SnGeSi2O8 (P1, no. 1)
functional: SCAN
computed band-gap energy: 3.8 eV

(010) Mg2Zn4S3Te3 surface (Cm, no. 8), 18.5 Å thick film
functional: PBEsol+D3(BJ)
computed minimum direct energy gap: 1.294 eV

CrNb3S6 (P6322, no. 182), neutral Cr vacancy (V_Cr), 40 atoms per supercell
functional: PBE
density of states N(E) averaged over approximately E_F ± 0.4 eV: 0.301 states/eV per atom
spin polarization ratio near the Fermi energy: 33.53 %
total magnetic moment per cell: 7.672 Bohr magnetons
largest local spin magnetic moment μ_spin: 3.092 Bohr magnetons

SnNbVS6 (Cm, no. 8)
functional: PBE+D3(BJ)
mean interlayer distance: 5.585 Å

TiS (P-6m2)
functional: LDA
remark: doubtful: it includes the strain energy of another functional's geometry
E_f: -1.8 eV/atom
lab value: TiS (P63/mmc): formation enthalpy = -65 kcal/mol (298 K)

Sc3Al2GaN6 (R3), neutral Ga-on-Sc antisite, 24-atom cell, from the pure elements
functional: r2SCAN
formation energy: 2.4 eV

(010) GeSnO4 surface (Cmmm, no. 65), 10.0 Å thick film
functional: HSE06@PBE
ionization potential: 8.5 eV

(11-20) CaAgAs surface (P63/mmc, no. 194), 4.4 Å thick film
functional: r2SCAN
CBM depth below vacuum: 3.4 eV

Cu2NiO4 (Imma)
functional: PBEsol
density of states N(E) averaged over approximately E_F ± 0.4 eV: 0.672 states/eV per atom

HfZrCu (I4mm)
functional: PBE
density of states N(E) averaged over approximately E_F ± 0.2 eV: 0.536 states/eV per atom
Fermi velocity averaged over the Fermi surface: 4.068 10⁵ m/s

K (Im-3m), (110) surface, 14.9 Å film
functional: WC
E_vac − E_F: 2.4 eV
lab value: work function = 2.39 eV (single crystal, (110) face)

(010) Rh2O3(II)-type indium sesquioxide surface, 8.4 Å thick film
functional: HSE06@PBE
computed band-gap energy: 1.5 eV
lab value: In2O3 (Ia-3): optical gap = 3.75 eV (undoped)

(110) zinc-blende SiGe surface (F-43m, no. 216), d_slab = 11.7 Å, hydrogen termination
functional: PBE
ionization potential: 4.5 eV

InAlN2 (R-3m, no. 166)
functional: r2SCAN
elastic constant C44: 128.4 GPa

(001) B20 cobalt monosilicide surface (P213, no. 198), 4.4 Å thick film
functional: PBE
E_vac − E_F: 4.6 eV
lab value: CoSi (P213): work function = 4.87 eV (polycrystal)

MgAl (R-3m, no. 166)
functional: LDA
density of states N(E) averaged over approximately E_F ± 0.2 eV: 0.409 states/eV per atom
Fermi velocity averaged over the Fermi surface: 12.03 10⁵ m/s

Cd2SSe (P3m1, no. 156), Cu replacing Cd (Cu_Cd) (next to 1 S and 3 Se), 1/18 substitution
functional: PBEsol
remark: doubtful
total magnetic moment per cell: 0.500 Bohr magnetons
largest local spin magnetic moment μ_spin: 0.151 Bohr magnetons

LaMnAs, (100) film, about 8 Å thick (on the ordered crystal's own axes), with Pr for the outermost La
functional: PBEsol
mean distance to the closest neighbouring atom: 2.508 Å
thickness t measured between outermost atomic centres: 6.062 Å
nearest-neighbour separation between a substitutional atom and the host film: 2.838 Å

LuScSi2O7 (C2, no. 5), neutral O vacancy (V_O) (site 2 of 4), 33 atoms per supercell, pure elements as reference
functional: r2SCAN
formation energy: 6.5 eV

TiMoP (Pmn21, no. 31)
functional: PET-OMat-S (machine-learned potential)
E_f: -0.8 eV/atom

B4N3P (R-3m), sheet, 5 layers
functional: HSE06@PBE
computed band-gap energy: 3.7 eV

hübnerite (manganese(II) tungstate)
functional: PW91
net magnetization: 0.8 μ_B/atom

K3TlCl4 (Pm-3m, no. 221)
functional: PBEsol
longitudinal wave speed c_L in a polycrystal: 3.446 km s⁻¹
shear sound speed (polycrystalline): 1.839 km s⁻¹
Debye characteristic temperature from elastic data: 196.0 K

(11-20) delta-tungsten mononitride surface, 8.6 Å thick film
functional: WC
density of states N(E) averaged over approximately E_F ± 0.2 eV: 0.516 states/eV per atom

YScAlInN4 (Pmm2)
functional: PBE
E_f: -0.9 eV/atom

L10 NiPt (P4/mmm)
functional: EAM (force field)
volume per atom: 13 Å^3/atom

W3MoS8 (Pmm2, no. 25), Br replacing S (Br_S) (site 2 of 4), 1/16 substitution
functional: LDA
remark: doubtful
total magnetic moment per cell: 0.001 Bohr magnetons
largest local spin magnetic moment μ_spin: 0.000 Bohr magnetons

(11-20) CdHg4S5 surface (R3m, no. 160), 8.3 Å thick film
functional: PBEsol
CBM depth below vacuum: 4.8 eV

Al2PAs (R3m), (11-20) surface, 9.9 Å film
functional: PBEsol
ionization potential: 5.5 eV

(0001) magnesium metagermanate ilmenite surface, 18.3 Å thick film
functional: PBEsol
mean distance to the closest neighbouring atom: 1.907 Å
film thickness t from the outermost nuclear positions: 16.61 Å
shortest interatomic distance d_min: 1.857 Å

Ta2AgCu3 (P3m1, no. 156), neutral antisite Ag on the Ta sublattice (Ag_Ta) (next to 6 Cu and 6 Ta), 24 atoms per supercell, pure elements as reference
functional: MACE-MPA-0 (machine-learned potential)
formation energy: 0.3 eV

Sc2NiAl3 (P-3m1, no. 164)
functional: rSCAN
density of states N(E) averaged over approximately E_F ± 0.4 eV: 0.344 states/eV per atom